Simulation summary

Q: What does HISS give for In_Si–B_Si in c-silicon (net spin moment: 1 μB for charge -1, 0 μB for charge -2) (remark: the pair isn't bound at some charges; such values missed their lab check)?
A: The vertical luminescence energy for conduction-band electron capture, initial defect charge -1 is 0.37 eV, the vertical optical transition energy for electron ionization at q = -2 is 0.79 eV, the vertical emission energy for recombination of a valence band hole with the defect in charge state -2 is 0.63 eV and the optical ionization energy (vertical) for hole detrapping from charge -1 is 1.05 eV.

Task: estimate the LAK on r²SCAN geometries result for an O atom (bonded to 2 In and 1 Zn; 2.56 Å from the defect) at an O vacancy holding one H (charge -1; as H on metal; the missing O was bonded to 1 In, 1 Ga and 1 Zn; nearest metals Ga at 2.0 Å, In at 2.1 Å, Zn at 2.4 Å, In at 3.2 Å and Zn at 3.5 Å) in amorphous In-Ga-Zn oxide (In:Ga:Zn = 1:1:4) (remark: such values missed their lab check; a learned potential made the glass; it may ionize in a larger cell; metals trap two of the electrons, and in HSE06 such forms are almost never as stable as charge +1).
Answer: ¹⁷O NMR quadrupolar coupling parameter C_Q 3.84 MHz

Task: estimate the BEEF-vdW on rev-vdW-DF2 geometries result for an ordered monolayer of the phosphonic acid C11H25O4P (R-PO(OH)2 → RPO3H* + H*, R = 11-hydroxyundecyl, H* on a surface anion) on bare (001)-oriented monoclinic WO3 surface (surface density 1.84 molecules per nm², 1 in each cell) (remark: not checked against measurements; protons moved, so the layer isn't quite the equation's product).
Answer: per-molecule reaction energy ΔEr (from the uncoated surface and gaseous reactant, ΔEr < 0 favorable) -2.22 eV

Task: estimate the rev-vdW-DF2//r²SCAN+rVV10 result for the reaction EtOH → OEt* + H* (by O-H scission; EtOH = ethanol) on wurtzite CoO(0001) with 5.7 bridging OH per nm² (a model of cobalt's native oxide) (1.40 nm² cell) (remark: not checked against measurements; this method nearly closes the oxide's gap).
Answer: adsorbed-product state energy with respect to the isolated reactants -1.27 eV

Task: estimate the scalar-relativistic MP2 result for an isolated neutral Pd–Cd atom pair (state: lowest found, energy reference: free atoms) (remark: not checked against measurements).
Answer: interaction potential at an internuclear distance of 1.5 Å 27.87 eV, interaction potential at an internuclear distance of 1.6 Å 17.31 eV, interaction potential at an internuclear distance of 1.8 Å 5.924 eV, interaction potential at an internuclear distance of 2 Å 1.256 eV, interaction potential at an internuclear distance of 2.2 Å -0.488 eV and interaction potential at an internuclear distance of 2.4 Å -0.986 eV

Task: estimate the r²SCAN+rVV10 result for antipolar orthorhombic (Pbca) Hf0.5Zr0.5O2 with Lu on 6.25% of the cation sites and compensating vacancies on 1.56% of the O sites (stress-free, one quasi-random Hf15Zr15Lu2O63 cell).
Answer: effective number of nearest neighbors of Lu 6.4, average bond distance of Lu to its bonded neighbors 2.217 angstrom, effective number of nearest neighbors of Hf 6.8, average bond distance of Hf to its bonded neighbors 2.133 angstrom, effective number of nearest neighbors of Zr 6.7 and average bond distance of Zr to its bonded neighbors 2.145 angstrom

Task: estimate the DFT (r2SCAN) result for an O atom (bonded to 4 Ga; 3.40 Å from the defect) at an O vacancy holding one H (charge +1; as H on metal; the missing O was bonded to 3 Ga; nearest metals Ga at 1.8 Å, Ga at 2.3 Å, Ga at 2.8 Å, Ga at 3.0 Å and Ga at 3.1 Å) in amorphous mixed oxide of indium, gallium and zinc in the atomic proportions 1:4:1 (remark: such values missed their lab check; a learned potential made the glass).
Answer: ¹⁷O NMR quadrupolar coupling parameter C_Q 3.12 MHz and quadrupolar asymmetry parameter ηQ 0.28

Q: What does r²SCAN-D4//ωB97X-D3(BJ) give for the appearance of Mg⁺ from gas-phase MgI under electron impact (co-products: I + 2 e⁻) (remark: not checked against measurements)?
A: The thermochemical onset at 0 K is 9.60 eV.

Q: What does vdW-DF2 give for butanal adsorbed on W(110), with half a layer of O in threefold hollows (2×1) (undissociated, 0.88 molecules/nm²)?
A: The shortest O(adsorbate)-W(surface) bond length is 2.10 angstrom.

Task: estimate the DFT (r2SCAN) result for the Ti-S complex formed by replacing two Cu atoms with one Ti and one S in copper (Cu) [Fm-3m] (108-site cell, d_pair = 3.35 Å, site-to-site distance 3.57 Å, 4 host neighbors in common).
Answer: change in relaxation volume upon pair formation 0.5 Å³, maximum host-atom displacement 0.08 angstrom, QTAIM atomic charge q(Ti) 1.37 e, closest Ti-Cu contact 2.56 angstrom, displacement of Ti from the ideal lattice site 0.02 angstrom and QTAIM atomic charge q(S) -0.74 e

Q: What does rev-vdW-DF2//r²SCAN+rVV10 give for the reaction Ru(tmm)(CO)3 → C7H5O3Ru* + H* (by C-H scission; Ru(tmm)(CO)3 = tricarbonyl(trimethylenemethane)ruthenium) at a full inhibitor layer of 1,3-dimethylimidazol-2-ylidene (bound by IMe → C5H7N2* + ½ H2; 3.8 per nm²), less one molecule per cell, on clean Ru(0001) (1.57 nm² supercell) (remark: not checked against measurements)?
A: The adsorbed-product state energy with respect to the isolated reactants is -0.66 eV.

Task: estimate the transition-state theory on optB88-vdW//r²SCAN+rVV10 result for the reaction O-H* + RuCpEt(CO)2 → O-Ru(C5H5)(CO)2* + C2H6 (RuCpEt(CO)2 = dicarbonyl(cyclopentadienyl)(ethyl)ruthenium) on β-Si3N4(0001) with 6.0 OH/nm² and 6.0 NH/nm² (cell footprint 1.50 nm², gas pressure set to 10 Pa) (remark: r2SCAN+rVV10 missed its lab check on sticking probabilities; the slab has a lower form).
Answer: log10 of the site-normalized net reaction rate in s⁻¹ at 150 °C, with competing channels neglected -6.5, log10 of the site-normalized net reaction rate in s⁻¹ at 250 °C, with competing channels neglected -5.5, log10 of the site-normalized net reaction rate in s⁻¹ at 350 °C, with competing channels neglected -4.8 and log10 of the site-normalized net reaction rate in s⁻¹ at 450 °C, with competing channels neglected -4.2

Task: estimate the rev-vdW-DF2 result for ZrCp(NMe2)3 adsorbed on Ir(111), with a quarter layer of O in fcc hollows (2×2) (undissociated, 0.98 molecules/nm²).
Answer: shortest Zr(adsorbate)-O(surface) bond length 2.32 angstrom

Task: estimate the r²SCAN+rVV10 result for a single Ir adatom on free-standing pristine monolayer 1H-WSe2 under 2% biaxial tensile strain (at the site of strongest binding).
Answer: out-of-plane distance from the centre plane of the sheet 0.00 angstrom, Bader effective charge of Ir, positive for electron loss -0.21 e, atomic moment of iridium by Hirshfeld analysis 0.08 μ_B, net magnetic moment (spin) 1 μ_B, shortest iridium–selenium distance 2.41 angstrom and shortest iridium–tungsten distance 2.42 angstrom

Q: What does PBE0-D3(BJ)//ωB97X-D3(BJ) give for gaseous WCl4⁻ (quartet, anion of: tungsten tetrachloride) (remark: the doublet is spin-contaminated, so the true gap may differ much)?
A: The Eel(doublet) − Eel(quartet) is 0.33 eV.

Q: What does r²SCAN with half a core hole give for an O atom (neighbours In at 2.11 Å (which has 5 O), In at 2.18 Å (6 O), In at 2.18 Å (6 O), In at 2.46 Å (6 O)) in amorphous In-Ga-Zn oxide (In:Ga:Zn = 2:1:2) (defect-free, quenched sample 2, 1 eV broadening, energy scale calibrated to ZnO's measured peak) (remark: not checked against measurements; a learned potential made the glass)?
A: The absolute height of the 1st of 3 peaks in the oxygen K-edge absorption spectrum is 1.38 Mb, the absolute height of the 2nd of 3 peaks in the oxygen K-edge absorption spectrum is 0.94 Mb and the oxygen K-edge X-ray absorption cross section at peak 3 of 3 is 0.82 Mb.

Task: estimate the HSE06 on r²SCAN geometries result for Cu diffusion by exchange with a vacancy in hafnium carbide (HfC) [Fm-3m] (substitutional on the C site, paired with V_C) (remark: not checked against measurements; a hybrid on so coarse a k-mesh is unreliable in a metal; activation energies built on it missed their lab check).
Answer: Em (3D) 3.56 eV

Task: estimate the rev-vdW-DF2 result for cyclic C(C)CHCHCHCH adsorbed on the Rh(211) surface (remark: this method missed its lab check).
Answer: formation energy relative to CH4(g) and H2(g) 5.15 eV

Q: What does transition-state theory on optB88-vdW//r²SCAN+rVV10 give for the reaction aniline → aniline* (which only swaps a proton with the surface) on amorphous TiO2 film surface with an areal OH density of 4.1/nm² (cell footprint 1.46 nm², gas pressure set to 10 Pa) (remark: r2SCAN+rVV10 missed its lab check on sticking probabilities; one patch of a glass that a learned potential made; other bonds change too; the product can fall back, so it assumes a further step that takes 1 s; the saddle may be that of another motion; the step only swaps a proton, and leaves the molecule whole; with estimated vibrations)?
A: The log10 of the site-normalized net reaction rate in s⁻¹ at 150 °C, with competing channels neglected is -1.7, the log10 of the site-normalized net reaction rate in s⁻¹ at 250 °C, with competing channels neglected is -2.8, the log10 of the site-normalized net reaction rate in s⁻¹ at 350 °C, with competing channels neglected is -4.5 and the log10 of the site-normalized net reaction rate in s⁻¹ at 450 °C, with competing channels neglected is -5.8.

Q: What does DFT (r2SCAN) give for O-deficient site (V_O) with 2 H added, close to the a-HfO2/a-InGa3Zn2O8 interface (at a depth of 1.4 Å in amorphous InGa3Zn2O8 from interface 1) (remark: one site in one model; one charge is only metastable; the passivant doesn't stay bonded at the defect; includes a wider rearrangement of the stack; the same calculation in HSE06 missed its lab check)?
A: The trap energy ET − EV for the +4/+3 transition, with respect to the a-InGa3Zn2O8 valence band is 4.54 eV, the trap energy ET − EV for the +2/+1 transition, with respect to the a-InGa3Zn2O8 valence band is 4.72 eV and the trap energy ET − EV for the +2/0 transition, with respect to the a-InGa3Zn2O8 valence band is 3.18 eV.

Task: estimate the rev-vdW-DF2//r²SCAN+rVV10 result for the reaction MoCl5 → MoCl4* + Cl* at a full inhibitor layer of acetic acid (bound by AcOH → C2H3O2* + ½ H2; 7.2 per nm²) on clean Pt(111) (1.67 nm² supercell) (remark: not checked against measurements; a surface atom is drawn up, over an unknown barrier; an inhibitor lifts off the surface, over an unknown barrier; an unconfirmed saddle; includes a rearrangement of the surface; the inhibitors move aside, over an unknown barrier).
Answer: transition-state energy referenced to the reactants at infinite separation 1.11 eV and change in transition-state energy on inhibition, inhibited minus uninhibited, most favourable site on each surface 3.47 eV

Task: estimate the r²SCAN + Boltzmann transport with a constant mean free path result for RuB2-type osmium diboride (at the r2SCAN equilibrium geometry, lattice constants ordered a < c < b) (remark: not checked against measurements).
Answer: relative resistivity change in a transverse magnetic field (orbital effect, averaged over three axes, B times mean free path of 100 T nm) 0.63 %, relative resistivity change in a transverse magnetic field (orbital effect, averaged over three axes, B times mean free path of 1000 T nm) 24 %, orbital Δρ∥/ρ0 averaged over three axes at Bℓ = 100 T·nm 0.17 % and orbital Δρ∥/ρ0 averaged over three axes at Bℓ = 1000 T·nm 6.2 %

Task: estimate the ωB97M-V//ωB97X-D3(BJ) result for the gas-phase dissociative ionization e⁻ + Si(nPr)Cl3 → SiCl3⁺ + nPr + 2 e⁻ (remark: not checked against measurements).
Answer: thermochemical onset at 0 K 11.71 eV

Q: What does RPBE ΔSCF on r²SCAN+rVV10 geometries give for a surface O atom (bonded to 3 Mo, and to Si of the adsorbate; 0.2 Å above the adsorbate-free surface's top heavy atom; one of 2 alike) beside reacted trisilylamine (split into H6NSi3 (on Mo and O) and 3 × H (on Mo)) on p(2×1)-O/Mo(110) (0.5 ML, threefold hollow) (coverage 0.89 × 10¹⁴ cm⁻²) (remark: its lab check passed, but had no case like this; other products may be lower)?
A: The O 1s binding energy (referenced to the Fermi level, calibrated to one measured line) is 531.60 eV.

Q: What does r²SCAN-D4/SMD//B3LYP-D4 give for hydrolytic Si–N scission mediated by aqueous H3PO4 in a Si(NHSiH3)(NH2)2-NH2 cluster representing silicon nitride (3 added explicit waters, c(etchant) = 1 mol/L, along the associative path) (remark: this method missed its lab check)?
A: The Gibbs free energy of association of the separated reactants into the reactant complex at 25 °C is -19.9 kJ/mol, the Gibbs free energy change at 25 °C from the separated reactants to transition state 1 (Si-O bond-forming step) is 5.7 kJ/mol, the relative free energy ΔG of the adduct IM1 at 25 °C (separated reactants taken as zero) is -26.9 kJ/mol, the relative Gibbs energy of the adduct INT2 (25 °C, separated reactants as zero) is -71.4 kJ/mol, the free energy of the third transition state (Si-N bond breaking) with respect to the isolated reactants at 25 °C is -42.7 kJ/mol and the G(product complex) − G(separated reactants) at 25 °C is -85.7 kJ/mol.

Task: estimate the r²SCAN on HSE06 geometries result for H_i–V_Si in 4H-silicon carbide (4H polytype, charge -2, spin 1/2, on the quasi-cubic site of Si, about C1 symmetry, nucleus: C with 4 Si at 1.87 to 1.90 Å, 2.91 Å from the atom with the most spin).
Answer: spin density integrated over the atom's Voronoi cell 0.040 electrons

Q: What does r²SCAN-D4//ωB97X-D3(BJ) give for the gas-phase ion-pair formation e⁻ + SnMe3(OMe) → SnMe2(OMe)⁺ + CH3⁻ + e⁻ (remark: not checked against measurements)?
A: The thermochemical onset at 0 K is 9.33 eV.

Q: What does r²SCAN+rVV10 give for one NO molecule in vitreous SiO2 (energetically preferred site in one glass model, centered 3.14 Å from the nearest atom of the unperturbed network, closest approach N–O at 2.99 Å, guest at rest) (remark: a learned potential made the glass; the search can miss sites where the gas takes an electron or reacts)?
A: The sum of the net Bader charges of the molecule's atoms is -0.01 e, the molecular spin population as a fraction of that of the isolated molecule is 0.99, the bond distance within the molecule is 1.166 angstrom, the maximum host-atom displacement is 0.04 angstrom and the deformation energy of the glass is 0.00 eV.

Task: estimate the scalar-relativistic ωB97M-V result for an isolated neutral P–Ti atom pair (head-on impact, CM-frame energies, lowest electronic state obtained) (remark: not checked against measurements).
Answer: r_min at 1 eV 1.656 angstrom, r_min at 3 eV 1.577 angstrom, r_min at 10 eV 1.409 angstrom, r_min at 30 eV 1.181 angstrom, r_min at 100 eV 0.927 angstrom and r_min at 300 eV 0.688 angstrom

Q: What does ωB97M-V/SMD//B3LYP-D4 give for the aqueous cleavage of the Si-O bond of SiF3-OB(OH)3⁻ (a cluster model of borosilicate glass) by HF with H3O⁺ (3 additional explicit water molecules, 1 M preassociated etchant, associative pathway) (remark: this method missed its lab check)?
A: The Gibbs free energy of association of the separated reactants into the reactant complex at 25 °C is -21.5 kJ/mol, the Gibbs energy of activation for TS1 measured from the separated reactants (Si-F formation and H transfer, 25 °C) is -1.2 kJ/mol, the relative free energy ΔG of the adduct IM1 at 25 °C (separated reactants taken as zero) is -43.5 kJ/mol, the relative Gibbs energy of the adduct INT2 (25 °C, separated reactants as zero) is -29.2 kJ/mol, the ΔG(TS3, Si–O formation) vs. separated reactants at 25 °C is -17.8 kJ/mol and the G(INT3, adduct) − G(separated reactants) at 25 °C is -49.0 kJ/mol.

Q: What does PBE0-D3(BJ)//ωB97X-D3(BJ) give for the gas-phase dissociative ionization e⁻ + IrO2F → IrO2⁺ + F + 2 e⁻ (remark: not checked against measurements)?
A: The thermochemical onset at 0 K is 14.57 eV.

Task: estimate the transition-state theory on r²SCAN+rVV10 result for the reaction SiH3CH3(g) → SiH2CH3* + H* (dissociative adsorption) at the two atoms of one dimer (bare Ge and bare Ge) on clean Ge(001)-2×1 (2.56 nm² cell) (remark: this method missed its lab check on barriers).
Answer: log10 of the reaction rate per free site in s⁻¹ from the gas at 1 Torr and 300 °C 0.8, log10 of the reaction rate per free site in s⁻¹ from the gas at 1 Torr and 400 °C 1.0, log10 of the reaction rate per free site in s⁻¹ from the gas at 1 Torr and 500 °C 1.2, log10 of the rate coefficient in s⁻¹ for crossing the barrier out of the adsorbed state at 300 °C 7.3, log10 of the rate coefficient in s⁻¹ for crossing the barrier out of the adsorbed state at 400 °C 8.0 and log10 of the rate coefficient in s⁻¹ for crossing the barrier out of the adsorbed state at 500 °C 8.6